- N at the Σ5 (210)[001] symmetric tilt grain boundary in bcc Mo, one solute atom per 0.89 nm²: r2SCAN meta-GGA (remark: not checked against measurements) segregation energy to the free surface from an interstitial site in bulk molybdenum, solute left where cleavage leaves it (negative if bound) -2.67 eV